Computed values

Q: What does SevenNet-l3i5 (machine-learned potential) give for GePtO4 (I41md) (remark: without LO-TO splitting)?
A: The ω<sub>max</sub>(Γ) is 747 cm-1.

Task: estimate the GGA-PBEsol result for In<sub>4</sub>AlP<sub>4</sub>As (Imm2) (remark: without LO-TO splitting).
Answer: ω<sub>max</sub>(Γ) 399 cm-1

Q: What does vdW-DF give for B2 ZnMn (Pm-3m)?
A: The magnetization M is 1.5 μB per atom.

Q: What does PET-OMAD-S (machine-learned potential) give for ReAlGe (P4/nmm) (remark: without LO-TO splitting)?
A: The ω<sub>max</sub>(Γ) is 403 cm-1.